Computed values

isolated system of one neutral barium atom and one neutral mercury atom, lowest-lying state found, measured from the free-atom dissociation limit; scalar-relativistic Hartree-Fock (remark: not checked against measurements); interaction energy (0.9 Å apart): 595.9 eV; interaction energy (1 Å apart): 377.8 eV; interaction energy (1.1 Å apart): 242.5 eV; interaction energy (1.2 Å apart): 158.7 eV; interaction energy (1.3 Å apart): 106.1 eV; interaction energy (1.4 Å apart): 72.28 eV
isolated system of one neutral chlorine atom and one neutral cobalt atom, lowest-lying state found, measured from the free-atom dissociation limit; scalar-relativistic r2SCAN (remark: not checked against measurements; r2SCAN's free Co atom has a configuration that isn't the lowest in CCSD(T)); interaction energy (0.8 Å apart): 155.6 eV; interaction energy (0.9 Å apart): 92.11 eV; interaction energy (1 Å apart): 57.28 eV; interaction energy (1.1 Å apart): 35.41 eV; interaction energy (1.2 Å apart): 21.42 eV; interaction energy (1.3 Å apart): 12.25 eV
isolated system of one neutral sodium atom and one neutral scandium atom, lowest-lying state found, measured from the free-atom dissociation limit; scalar-relativistic ωB97M-V (remark: not checked against measurements); interaction energy (0.125 Å apart): 11456.5 eV; interaction energy (0.15 Å apart): 8353.7 eV; interaction energy (0.2 Å apart): 4812.3 eV; interaction energy (0.25 Å apart): 3009.5 eV; interaction energy (0.3 Å apart): 2023.4 eV; interaction energy (0.35 Å apart): 1444.0 eV
isolated system of one neutral fluorine atom and one neutral iron atom, lowest-lying state found, measured from the free-atom dissociation limit; scalar-relativistic r2SCAN (remark: not checked against measurements); interaction energy (0.9 Å apart): 47.87 eV; interaction energy (1 Å apart): 27.76 eV; interaction energy (1.1 Å apart): 14.33 eV; interaction energy (1.2 Å apart): 5.770 eV; interaction energy (1.3 Å apart): 0.677 eV; interaction energy (1.4 Å apart): -2.229 eV
isolated system of one neutral boron atom and one neutral bismuth atom, lowest-lying state found, measured from the free-atom dissociation limit; scalar-relativistic LDA (remark: not checked against measurements); interaction energy (0.2 Å apart): 6611.2 eV; interaction energy (0.25 Å apart): 4125.7 eV; interaction energy (0.3 Å apart): 2722.2 eV; interaction energy (0.35 Å apart): 1854.4 eV; interaction energy (0.4 Å apart): 1306.1 eV; interaction energy (0.45 Å apart): 948.7 eV
an isolated pair of neutral La atoms, lowest electronic state found, relative to the separate atoms; scalar-relativistic LDA (remark: not checked against measurements); interaction energy (0.35 Å apart): 11088.5 eV; interaction energy (0.4 Å apart): 7626.1 eV; interaction energy (0.45 Å apart): 5401.6 eV; interaction energy (0.5 Å apart): 3807.0 eV; interaction energy (0.6 Å apart): 2067.6 eV; interaction energy (0.7 Å apart): 1238.7 eV
an isolated pair of neutral Sc and Hf atoms, lowest electronic state found, relative to the separate atoms; scalar-relativistic PBE0 (remark: not checked against measurements; lacks spin-orbit coupling, which matters here); interaction energy (1 Å apart): 135.1 eV; interaction energy (1.1 Å apart): 85.54 eV; interaction energy (1.2 Å apart): 54.94 eV; interaction energy (1.3 Å apart): 35.12 eV; interaction energy (1.4 Å apart): 22.14 eV; interaction energy (1.5 Å apart): 13.59 eV
isolated system of one neutral selenium atom and one neutral zirconium atom, lowest-lying state found, measured from the free-atom dissociation limit; scalar-relativistic MP2 (remark: not checked against measurements; less sure, as one determinant describes the pair poorly); interaction energy (1.2 Å apart): 73.02 eV
isolated system of one neutral rhodium atom and one neutral platinum atom, lowest-lying state found, measured from the free-atom dissociation limit; scalar-relativistic ωB97M-V (remark: not checked against measurements; lacks spin-orbit coupling, which matters here); interaction energy (1.8 Å apart): 2.451 eV; interaction energy (2 Å apart): -1.334 eV; interaction energy (2.2 Å apart): -2.281 eV
isolated system of one neutral lithium atom and one neutral chromium atom, lowest-lying state found, measured from the free-atom dissociation limit; scalar-relativistic CCSD(T) (remark: not checked against measurements); interaction energy (0.7 Å apart): 68.57 eV; interaction energy (0.8 Å apart): 42.62 eV; interaction energy (0.9 Å apart): 26.68 eV; interaction energy (1 Å apart): 17.19 eV; interaction energy (1.1 Å apart): 11.67 eV; interaction energy (1.2 Å apart): 8.206 eV
an isolated pair of neutral He and As atoms, lowest electronic state found, relative to the separate atoms; scalar-relativistic LDA (remark: not checked against measurements); interaction energy (1.3 Å apart): 3.611 eV; interaction energy (1.4 Å apart): 2.645 eV; interaction energy (1.5 Å apart): 2.069 eV; interaction energy (1.6 Å apart): 1.732 eV; interaction energy (1.8 Å apart): 1.423 eV; interaction energy (2 Å apart): 0.738 eV
an isolated pair of neutral Sr atoms, lowest electronic state found, relative to the separate atoms; scalar-relativistic PBE0 (remark: not checked against measurements); interaction energy (2.2 Å apart): 4.908 eV; interaction energy (2.4 Å apart): 3.255 eV; interaction energy (2.6 Å apart): 2.338 eV; interaction energy (2.8 Å apart): 1.795 eV; interaction energy (3 Å apart): 1.258 eV; interaction energy (3.25 Å apart): 0.816 eV
isolated system of one neutral beryllium atom and one neutral barium atom, lowest-lying state found, measured from the free-atom dissociation limit; scalar-relativistic CCSD(T) (remark: not checked against measurements; less sure, as one determinant describes the pair poorly); interaction energy (0.5 Å apart): 519.6 eV; interaction energy (1.3 Å apart): 20.74 eV; interaction energy (1.4 Å apart): 14.72 eV; interaction energy (1.5 Å apart): 10.68 eV; interaction energy (1.6 Å apart): 7.946 eV; interaction energy (1.8 Å apart): 4.727 eV
an isolated pair of neutral Sc and Cu atoms, lowest electronic state found, relative to the separate atoms; scalar-relativistic ωB97M-V (remark: not checked against measurements); interaction energy (0.2 Å apart): 11229.6 eV; interaction energy (0.25 Å apart): 6841.2 eV; interaction energy (0.3 Å apart): 4393.1 eV; interaction energy (0.35 Å apart): 2974.0 eV; interaction energy (0.4 Å apart): 2108.8 eV; interaction energy (0.45 Å apart): 1539.9 eV
isolated system of one neutral neon atom and one neutral osmium atom, lowest-lying state found, measured from the free-atom dissociation limit; scalar-relativistic r2SCAN (remark: not checked against measurements); interaction energy (0.6 Å apart): 605.3 eV; interaction energy (0.7 Å apart): 343.2 eV; interaction energy (0.8 Å apart): 205.5 eV
isolated system of one neutral germanium atom and one neutral technetium atom, lowest-lying state found, measured from the free-atom dissociation limit; scalar-relativistic CCSD(T) (remark: not checked against measurements); interaction energy (1 Å apart): 150.9 eV; interaction energy (1.1 Å apart): 96.51 eV; interaction energy (1.3 Å apart): 39.31 eV; interaction energy (1.4 Å apart): 24.13 eV; interaction energy (1.5 Å apart): 14.31 eV; interaction energy (1.6 Å apart): 7.635 eV
isolated system of one neutral lithium atom and one neutral copper atom, lowest-lying state found, measured from the free-atom dissociation limit; scalar-relativistic PBE0 (remark: not checked against measurements); interaction energy (1.3 Å apart): 3.264 eV; interaction energy (1.4 Å apart): 1.756 eV; interaction energy (1.5 Å apart): 0.675 eV; interaction energy (1.6 Å apart): -0.110 eV; interaction energy (1.8 Å apart): -1.084 eV
an isolated pair of neutral Al and Hg atoms, lowest electronic state found, relative to the separate atoms; scalar-relativistic PBE0 (remark: not checked against measurements); interaction energy (1.2 Å apart): 54.54 eV; interaction energy (1.3 Å apart): 36.04 eV; interaction energy (1.4 Å apart): 24.00 eV; interaction energy (1.5 Å apart): 16.05 eV; interaction energy (1.6 Å apart): 10.72 eV; interaction energy (1.8 Å apart): 4.618 eV
isolated system of one neutral sodium atom and one neutral sulfur atom, lowest-lying state found, measured from the free-atom dissociation limit; scalar-relativistic ωB97M-V (remark: not checked against measurements); interaction energy (0.4 Å apart): 850.5 eV; interaction energy (0.45 Å apart): 651.8 eV; interaction energy (0.5 Å apart): 502.7 eV; interaction energy (0.6 Å apart): 283.5 eV; interaction energy (0.7 Å apart): 164.0 eV; interaction energy (0.8 Å apart): 99.26 eV
isolated system of one neutral barium atom and one neutral lutetium atom, lowest-lying state found, measured from the free-atom dissociation limit; scalar-relativistic ωB97M-V (remark: not checked against measurements); interaction energy (1.5 Å apart): 43.08 eV; interaction energy (1.6 Å apart): 30.16 eV; interaction energy (1.8 Å apart): 14.93 eV; interaction energy (2 Å apart): 7.511 eV; interaction energy (2.2 Å apart): 3.628 eV; interaction energy (2.4 Å apart): 1.726 eV
isolated system of one neutral sodium atom and one neutral argon atom, lowest-lying state found, measured from the free-atom dissociation limit; scalar-relativistic ωB97M-V (remark: not checked against measurements); interaction energy (2.6 Å apart): 0.286 eV; interaction energy (2.8 Å apart): 0.192 eV; interaction energy (3 Å apart): 0.136 eV; interaction energy (3.25 Å apart): 0.092 eV
an isolated pair of neutral Co and Pt atoms, lowest electronic state found, relative to the separate atoms; scalar-relativistic MP2 (remark: not checked against measurements; lacks spin-orbit coupling, which matters here); interaction energy (1 Å apart): 147.3 eV; interaction energy (1.1 Å apart): 88.70 eV; interaction energy (1.2 Å apart): 53.34 eV; interaction energy (1.3 Å apart): 31.65 eV; interaction energy (1.4 Å apart): 18.31 eV
isolated system of one neutral chlorine atom and one neutral ruthenium atom, lowest-lying state found, measured from the free-atom dissociation limit; scalar-relativistic PBE0 (remark: not checked against measurements); interaction energy (1.2 Å apart): 40.18 eV; interaction energy (1.3 Å apart): 24.76 eV; interaction energy (1.4 Å apart): 14.77 eV; interaction energy (1.5 Å apart): 8.017 eV; interaction energy (1.6 Å apart): 3.478 eV; interaction energy (1.8 Å apart): -1.312 eV
isolated system of one neutral arsenic atom and one neutral silver atom, lowest-lying state found, measured from the free-atom dissociation limit; scalar-relativistic ωB97M-V (remark: not checked against measurements); interaction energy (0.3 Å apart): 9532.2 eV; interaction energy (0.4 Å apart): 4490.9 eV; interaction energy (0.45 Å apart): 3211.2 eV; interaction energy (0.5 Å apart): 2282.1 eV; interaction energy (0.6 Å apart): 1235.2 eV; interaction energy (0.7 Å apart): 728.2 eV